Simulation summary

Compound; Symmetry; Case; Method; Remark; Result
monoclinic ordered MoSi₀.₅Ge₀.₅; P2₁; (100) facet, d_slab = 14.8 Å; PBE; -; DOS within ~0.2 eV of E_F 0.725 states/eV per atom
Sb4As3Br3; C2/m; -; LDA; -; DOS within ~0.2 eV of E_F 0.159 states/eV per atom
tetragonal CeAgCuGe₂; I4̄m2; -; PBEsol; -; "DOS within ~0.2 eV of E_F 1.462 states/eV per atom; spin polarization near E_F 77.86 %; max. atomic spin moment m_s 0.675 μB"
TiGeSi; Fdd2; (100) surface, 3.7 Å film; PBE; -; DOS within ~0.2 eV of E_F 0.657 states/eV per atom
LaBi2; Cmce; (110) surface, 6.9 Å film; PBEsol; doubtful; DOS within ~0.2 eV of E_F 0.417 states/eV per atom
C49 TiSi2; Cmcm; (001) surface, 7.1 Å film; PBE; -; DOS within ~0.2 eV of E_F 0.456 states/eV per atom
tetragonal Lu₂Pd₂In; P4/mbm; -; r2SCAN; doubtful: the k-mesh, or the interpolation on it, may be too coarse; DOS within ~0.2 eV of E_F 0.521 states/eV per atom
rhombohedral MnNiTe₂; R3̄m; (112̄0) facet, d_slab = 7.6 Å; PBEsol; -; "DOS within ~0.2 eV of E_F 0.718 states/eV per atom; spin polarization near E_F 16.34 %; max. atomic spin moment m_s 3.992 μB"
ZrCuSiAs; P4/nmm; -; PBEsol; -; DOS within ~0.2 eV of E_F 0.179 states/eV per atom
B2 FeRh; Pm3̄m; (110) facet, d_slab = 6.3 Å; PW91; -; "DOS within ~0.2 eV of E_F 0.875 states/eV per atom; spin polarization near E_F -47.78 %; max. atomic spin moment m_s 3.215 μB"
RhGe; -; (001) film, about 10 Å thick, with Sb for the outermost Ge; PBEsol+SOC; -; DOS within ~0.2 eV of E_F 0.509 states/eV per atom
2H-VS₂; -; sheet, 4-layer; vdW-DF; -; "DOS within ~0.2 eV of E_F 0.323 states/eV per atom; spin polarization near E_F -36.10 %; max. atomic spin moment m_s 0.874 μB"
rock-salt ScSb; Fm-3m; (001) surface, 11.8 Å film; RPBE; -; DOS within ~0.2 eV of E_F 0.154 states/eV per atom
hexagonal Sc₂CuGeN₄; P6̄m2; (112̄0) facet, d_slab = 8.5 Å; PBEsol; -; DOS within ~0.2 eV of E_F 0.131 states/eV per atom
tetragonal TiMoFe₂; P4/mmm; (110) facet, d_slab = 4.2 Å; LDA; -; "DOS within ~0.2 eV of E_F 0.938 states/eV per atom; max. atomic spin moment m_s 0.000 μB"
trigonal ordered Sn₀.₅Ge₀.₅; P3̄m1; (101̄0) facet, 11.1 Å slab, dangling bonds saturated with H; PBEsol; doubtful; DOS within ~0.2 eV of E_F 0.049 states/eV per atom